Simulation summary

Task: estimate the PBE result for ScAuCs₂Cl₆ (space group P3̄m1, No. 164) (remark: doubtful).
Answer: effective mass of electrons 0.86 m_e

Task: estimate the PET-MAD-S 1.6 (machine-learned potential) result for Y₂Ga₃Sb₅ (space group Imm2, No. 44) (remark: doubtful: it relaxed to a cell whose proportions differ from the given one's by over 8%).
Answer: Voigt–Reuss–Hill shear modulus 11.13 GPa, VRH Young's modulus 30.46 GPa, VRH Poisson's ratio 0.368, polycrystalline P-wave velocity 3.149 km/s, transverse acoustic velocity vT in polycrystalline form 1.437 km/s and Debye temperature from elastic constants 154.0 K

Task: estimate the optB88-vdW result for wurtzite SiGe (space group P6₃mc, No. 186).
Answer: V/N 22.2 Å³ per atom

Task: estimate the PBE result for AgPO₂ (space group P4mm, No. 99) (at 1.5 GPa).
Answer: density of states within about 0.2 eV of the Fermi energy 0.114 states/eV per atom